Computed values

cubic LaV₂Al₂₀ (No. 227)
functional: rev-vdW-DF2
magnetic moment per atom: 0.0 μ_B/atom

zincblende HgSe (No. 216)
functional: PBEsol
enthalpy of formation: -0.2 eV/atom
measured: formation enthalpy = -10.4 kcal/mol, or -0.225 eV/atom (298 K)